Calculations on wz-GaN with a cation-site Y concentration of 33.3% ((0001) epitaxial film, +2% biaxial strain, alloy modeled by one Ga32Y16N48 SQS, polarization reversal of 48 formula units along the lowest path found without constraints) with r²SCAN (remark: not checked against measurements) yield an energy barrier to polarisation reversal, ΔE_b of 46.8 meV per formula unit.